Simulation summary

- a-InGaZnO4, O atom (bonded to 2 In and 2 Zn; 2.61 Å from the defect) at an O vacancy holding two H (charge +2; as one H on metal and a hydroxyl; the missing O was bonded to 1 In and 2 Ga; nearest metals Ga at 1.9 Å, Ga at 2.1 Å, In at 2.3 Å, Zn at 2.9 Å and Zn at 3.1 Å): r²SCAN (remark: such values missed their lab check; a learned potential made the glass; includes a lasting rearrangement of the glass) ¹⁷O quadrupole coupling C_Q (eQV_zz/h) -2.78 MHz, EFG asymmetry parameter η 0.38